{"compound": "the gas-phase ligand exchange SiH3N(CH3)2 + BCl3 → SiH2ClN(CH3)2 + BHCl2", "method": "PW6B95-D3(BJ)//ωB97X-D3(BJ)", "remark": "not checked against measurements", "enthalpy change of the reaction at 298 K [kJ/mol]": -40.3}